Computed values

formula, case, method, remark, ⁶⁷Zn quadrupole coupling constant (C_Q) [MHz], asymmetry parameter of the nuclear quadrupole interaction
amorphous 2:1:1 indium-gallium-zinc oxide, "Zn atom (bonded to 4 O; 3.80 Å from the defect) at interstitial H (charge -1; as H on metal; nearest metals Zn at 1.7 Å, In at 2.0 Å, Ga at 2.7 Å, In at 3.2 Å and In at 3.3 Å)", r2SCAN, such values missed their lab check; a learned potential made the glass; usually not the lowest form at this charge, 17.2, 0.75